hybrid DFT (HSE06) predicts that cubic potassium niobium oxide (+1% strain applied along the [001] axis) (remark: doubtful: two programs disagree under PBEsol) has an extinction coefficient k at 193 nm of 1.250.